crystal & system & theory & remark & result \\
\hline
Mo(110) (clean surface) & surface Mo atom (bonded to 10 Mo, and to Mo and Cl of the adsorbate; 0.1 Å above the adsorbate-free surface's top heavy atom; one of 2 alike) beside reacted MoOCl4 (split into ClMoO (on Mo) and 3 × Cl (on Mo)), coverage 0.89 per nm² & r2SCAN ΔSCF on r2SCAN+rVV10 geometries & its lab check passed, but had no case like this; other products may be lower & molybdenum 3d5/2 electron binding energy below the Fermi level after calibration against a single experimental peak 227.85 eV; Mo 3d5/2 relative binding energy (substrate line set to zero) -0.05 eV; initial-state component of the Mo 3d5/2 binding energy shift with respect to the substrate line 0.02 eV; final-state (screening) contribution to the Mo 3d5/2 binding energy shift from the substrate line -0.07 eV \\
pristine β-Mo2N(001) & - & PBEsol ΔSCF on r2SCAN+rVV10 geometries & its lab check passed, but had no case like this; its calibration, in a metal, may not carry over & bulk Mo 3d5/2 binding energy (interior line, referenced to the Fermi level, calibrated to one measured line) 228.30 eV \\
gaseous molybdenum hexafluoride (MoF6) & Mo atom (bonded to 6 F), isolated molecule & r2SCAN ΔSCF on r2SCAN+rVV10 geometries & its lab check passed, but lacked some of these elements; its calibration, in a metal, may not carry over; functionals disagree widely; less sure for a transition metal in a compound & EB(Mo 3d5/2) (E_vac = 0, calibrated to one experimental line) 243.67 eV \\
Al2O3 (amorphous, 7.2 surface OH per nm²) & Mo atom (bonded to 4 N) of intact adsorbed Mo(NMe2)4, coverage 0.90 per nm² & r2SCAN ΔSCF on r2SCAN+rVV10 geometries & its lab check passed, but had no case like this; one small patch, and a learned potential made the glass; the surface is metastable, as it has a lower form; its calibration, in a metal, may not carry over; at best metastable, as a reacted form is lower; less sure for a transition metal in a compound & molybdenum 3d5/2 ionisation energy referred to the adsorbate-free surface's vacuum level after calibration against a single measured line 234.38 eV \\
Ir(111) (clean surface) & Mo atom (in F5Mo; bonded to 5 F, and to Ir of the surface) of the adsorbed product of the step MoF6 → MoF5* + F*, coverage 0.98 per nm² & RPBE ΔSCF on r2SCAN+rVV10 geometries & its lab check passed, but had no case like this; its calibration, in a metal, may not carry over; the product may have lower forms; less sure for a transition metal in a compound & molybdenum 3d5/2 electron binding energy below the Fermi level after calibration against a single experimental peak 230.37 eV \\
hydroxylated α-cristobalite SiO2(101) (single silanols, 4.9 OH/nm²) & Mo atom (in C4H13MoN2; bonded to H and 2 N, and to O of the surface) of the adsorbed product of the step O-Mo(NMe2)3* → O-MoH(NMe2)2* + MeN=CH2 (earlier: Mo(NMe2)4 binds at O-H and loses NMe2 as HNMe2), coverage 0.61 per nm² & PBEsol ΔSCF on r2SCAN+rVV10 geometries & its lab check passed, but had no case like this; not fully relaxed in its magnetic state; its calibration, in a metal, may not carry over; the product may have lower forms; less sure for a transition metal in a compound & molybdenum 3d5/2 ionisation energy referred to the adsorbate-free surface's vacuum level after calibration against a single measured line 234.71 eV \\
Cu(111) (clean surface) & Mo atom (bonded to O and 4 Cl, and to Cu of the surface) of intact adsorbed MoOCl4, coverage 1.14 per nm² & PBEsol ΔSCF on r2SCAN+rVV10 geometries & its lab check passed, but had no case like this; its calibration, in a metal, may not carry over; at best metastable, as a reacted form is lower; less sure for a transition metal in a compound & molybdenum 3d5/2 electron binding energy below the Fermi level after calibration against a single experimental peak 229.35 eV \\
hydroxylated monoclinic HfO2(-111) surface (2.3 terminal OH/nm², 2.3 bridging OH/nm²) & Mo atom (in F5Mo; bonded to 5 F, and to 2 O of the surface) of the adsorbed product of the step O-H* + MoF6 → O-MoF5* + HF, coverage 0.76 per nm² & PBEsol ΔSCF on r2SCAN+rVV10 geometries & its lab check passed, but had no case like this; its calibration, in a metal, may not carry over; the product may have lower forms; less sure, as electrons probably drifted into a level that the hole pulls down; functionals disagree widely; less sure for a transition metal in a compound & molybdenum 3d5/2 ionisation energy referred to the adsorbate-free surface's vacuum level after calibration against a single measured line 238.48 eV \\
Mo(110)/amorphous Al2O3/Mo(110) with an excess of 6.2 O atoms nm⁻² & Mo atom (bonded to 2 O at 2.06 to 2.23 Å and 7 Mo at 2.60 to 3.25 Å; 2.9 Å from the defect's centre; in the electrode's outer plane) at a Mo vacancy (0.3 Å outside the electrode's outer plane) in a stack & LAK ΔSCF on r2SCAN geometries & atoms' shifts narrowly missed their lab check; one small model of the interface; the stack has a lower, rebuilt form & Mo 3d5/2 CEBE (zero at EF, scale calibrated to one measured line) 228.16 eV; Mo 3d binding energy shift with respect to the average peak position within the electrode without the defect 0.04 eV \\
(100) surface of Si0.5Ge0.5 with each dimer capped by OH at silicon and H at germanium, the groups alternating sides along the row & Mo atom (bonded to 2 O and 2 Cl, and to O of the surface) of intact adsorbed MoO2Cl2, coverage 0.82 per nm² & HSE06 ΔSCF on r2SCAN+rVV10 geometries & its lab check passed, but had no case like this; one random arrangement of the alloy; its calibration, in a metal, may not carry over; at best metastable, as a reacted form is lower; less sure, as electrons probably drifted into a level that the hole pulls down; functionals disagree widely; less sure for a transition metal in a compound & molybdenum 3d5/2 ionisation energy referred to the adsorbate-free surface's vacuum level after calibration against a single measured line 237.05 eV \\
Ru(0001)-(2×2) with 0.25 ML of O in hcp sites & Mo atom (in ClMoO2; bonded to 2 O and Cl, and to O of the surface) of reacted MoO2Cl2 (split into ClMoO2 (on O and Ru) and Cl (on Ru)), coverage 0.99 per nm² & RPBE ΔSCF on r2SCAN+rVV10 geometries & its lab check passed, but had no case like this; its calibration, in a metal, may not carry over; other products may be lower; less sure for a transition metal in a compound & molybdenum 3d5/2 electron binding energy below the Fermi level after calibration against a single experimental peak 229.73 eV \\
clean (10-10) surface of AlN & Mo atom (in ClMoO2; bonded to 2 O and Cl, and to N of the surface) of the adsorbed product of the step MoO2Cl2 → MoO2Cl* + Cl*, coverage 1.08 per nm² & HSE06 ΔSCF on r2SCAN+rVV10 geometries & its lab check passed, but had no case like this; its calibration, in a metal, may not carry over; the product may have lower forms; less sure, as electrons probably drifted into a level that the hole pulls down; functionals disagree widely; less sure for a transition metal in a compound & molybdenum 3d5/2 ionisation energy referred to the adsorbate-free surface's vacuum level after calibration against a single measured line 237.26 eV \\
zinc-blende ZnS(110), with one H2S for each top Zn, a third of them split into SH and H & Mo atom (in ClMoO2; bonded to 2 O and Cl, and to S of the surface) of the adsorbed product of the step S-H* + MoO2Cl2 → S-MoO2Cl* + HCl, coverage 0.82 per nm² & r2SCAN ΔSCF on r2SCAN+rVV10 geometries & its lab check passed, but had no case like this; the surface is metastable, as it has a lower form; its calibration, in a metal, may not carry over; the product may have lower forms; less sure, as electrons probably drifted into a level that the hole pulls down; functionals disagree widely; less sure for a transition metal in a compound & molybdenum 3d5/2 ionisation energy referred to the adsorbate-free surface's vacuum level after calibration against a single measured line 236.39 eV \\